{"formula": "Bi4In6Ba", "sg": "P-6m2", "xc": "r2SCAN+rVV10", "minimum In–Bi interatomic distance [angstrom]": 3.08, "minimum Ba–Bi interatomic distance [angstrom]": 3.79}
{"formula": "C24H8O6", "sg": "P2_1/c", "xc": "r2SCAN+rVV10", "minimum C–H interatomic distance [angstrom]": 1.08, "minimum C–O interatomic distance [angstrom]": 1.20, "minimum C–C interatomic distance [angstrom]": 1.38}